Computed values

DFT-PBE predicts that CuGaS2 (P4/mmm) (on the lattice of CuGaSe2) has a density of states within about 0.2 eV of the Fermi energy of 0.466 states/eV per atom and an average band velocity magnitude at E_F of 6.184 10⁵ m/s.
DFT-PBEsol gives NiCoFe₆ (Amm2) a density of states within about 0.2 eV of the Fermi energy of 0.917 states/eV per atom, a degree of spin polarisation around E_F of -45.04 % and a largest on-site spin moment of 2.590 Bohr magnetons.
DFT-PBEsol gives GePb3C3Sn (Pm) (-2% biaxial strain in the (100) plane) a density of states within about 0.2 eV of the Fermi energy of 0.182 states/eV per atom, a strain energy of 8.999 meV per atom and a mean in-plane normal stress in the tension-positive convention of -3.366 GPa.
DFT (r2SCAN) gives ZnLa (Pm-3m) a density of states within about 0.2 eV of the Fermi energy of 0.997 states/eV per atom and an average band velocity magnitude at E_F of 4.171 10⁵ m/s.
DFT (r2SCAN) gives Ni₂Pt₂GeSi₃ (P4mm) (biaxial ε_∥ = +2%, (001) plane) a density of states within about 0.2 eV of the Fermi energy of 0.263 states/eV per atom.
revTPSS gives AgCo (P3m1) a density of states within about 0.2 eV of the Fermi energy of 0.539 states/eV per atom, an average band velocity magnitude at E_F of 4.944 10⁵ m/s, a degree of spin polarisation around E_F of -47.42 % and a largest on-site spin moment of 1.741 Bohr magnetons.
DFT-PBEsol gives PbGe₂C (R3m) a density of states within about 0.2 eV of the Fermi energy of 0.113 states/eV per atom.
DFT-PBEsol predicts that Al₄Ba (I4/mmm) (under uniaxial strain of +0.75% in the [001] direction) has a density of states within about 0.2 eV of the Fermi energy of 0.271 states/eV per atom, a strain energy of 0.345 meV per atom and an axial stress under uniaxial loading (tensile positive) of 0.682 GPa.